an isolated pair of neutral Se and Rb atoms, lowest electronic state found, relative to the separate atoms / scalar-relativistic MP2 (remark: not checked against measurements) / interaction energy (0.35 Å apart): 5465.6 eV / interaction energy (0.4 Å apart): 3803.7 eV / interaction energy (0.45 Å apart): 2716.4 eV / interaction energy (0.5 Å apart): 2010.7 eV / interaction energy (0.6 Å apart): 1118.2 eV / interaction energy (0.7 Å apart): 631.7 eV
free pair of neutral yttrium and tin atoms, lowest-energy state found, with respect to the isolated atoms / scalar-relativistic LDA (remark: not checked against measurements) / interaction energy (1.3 Å apart): 69.43 eV / interaction energy (1.4 Å apart): 46.96 eV / interaction energy (1.5 Å apart): 31.25 eV / interaction energy (1.6 Å apart): 20.48 eV / interaction energy (1.8 Å apart): 8.009 eV / interaction energy (2 Å apart): 2.077 eV
free pair of neutral potassium and zirconium atoms, lowest-energy state found, with respect to the isolated atoms / scalar-relativistic PBE0 (remark: not checked against measurements) / interaction energy (2 Å apart): 2.826 eV / interaction energy (2.2 Å apart): 1.251 eV / interaction energy (2.4 Å apart): 0.461 eV / interaction energy (2.6 Å apart): -0.023 eV / interaction energy (2.8 Å apart): -0.343 eV
free pair of neutral boron and fluorine atoms, lowest-energy state found, with respect to the isolated atoms / scalar-relativistic ωB97M-V (remark: not checked against measurements) / interaction energy (0.25 Å apart): 703.4 eV / interaction energy (0.3 Å apart): 481.1 eV / interaction energy (0.35 Å apart): 349.2 eV / interaction energy (0.4 Å apart): 260.9 eV / interaction energy (0.45 Å apart): 192.6 eV / interaction energy (0.5 Å apart): 139.3 eV
free pair of neutral copper and ruthenium atoms, lowest-energy state found, with respect to the isolated atoms / scalar-relativistic r2SCAN (remark: not checked against measurements) / interaction energy (1.3 Å apart): 28.38 eV / interaction energy (1.4 Å apart): 17.35 eV / interaction energy (1.5 Å apart): 10.37 eV / interaction energy (1.6 Å apart): 5.616 eV / interaction energy (1.8 Å apart): 0.583 eV / interaction energy (2 Å apart): -1.359 eV
free pair of neutral cesium and thallium atoms, lowest-energy state found, with respect to the isolated atoms / scalar-relativistic MP2 (remark: not checked against measurements; lacks spin-orbit coupling, which matters here) / interaction energy (2 Å apart): 9.750 eV / interaction energy (2.2 Å apart): 4.925 eV / interaction energy (2.4 Å apart): 2.335 eV / interaction energy (2.6 Å apart): 0.946 eV / interaction energy (2.8 Å apart): 0.232 eV / interaction energy (3 Å apart): -0.096 eV
free pair of neutral oxygen and lanthanum atoms, lowest-energy state found, with respect to the isolated atoms / scalar-relativistic Hartree-Fock (remark: not checked against measurements) / interaction energy (1.2 Å apart): 17.43 eV / interaction energy (1.3 Å apart): 7.439 eV / interaction energy (1.4 Å apart): 1.627 eV / interaction energy (1.5 Å apart): -1.707 eV
free pair of neutral fluorine and copper atoms, lowest-energy state found, with respect to the isolated atoms / scalar-relativistic ωB97M-V (remark: not checked against measurements) / interaction energy (0.45 Å apart): 689.4 eV / interaction energy (0.5 Å apart): 491.5 eV / interaction energy (0.6 Å apart): 266.2 eV / interaction energy (0.7 Å apart): 153.6 eV / interaction energy (0.8 Å apart): 91.10 eV / interaction energy (0.9 Å apart): 53.34 eV